Calculated properties

* MoV<sub>3</sub>O<sub>8</sub> (space group Cm), at 3 GPa: vdW-DF-C09 volume 11.2 Å³/atom
* Sc<sub>8</sub>YInN<sub>10</sub> (space group P-1): PBE volume 12.0 Å³/atom